Simulation summary

CaF2 (Fm-3m), fluorite-type structure, in shear on (001) along [100], other stresses relaxed by r²SCAN => length of the most stretched Ca–F bond at 0% shear strain 2.353 Å, length of the most stretched Ca–F bond at 1.4% shear strain 2.362 Å, length of the most stretched Ca–F bond at 3.5% shear strain 2.374 Å, length of the most stretched Ca–F bond at 7% shear strain 2.397 Å, length of the most stretched Ca–F bond at 10.5% shear strain 2.421 Å, length of the most stretched Ca–F bond at 14% shear strain 2.447 Å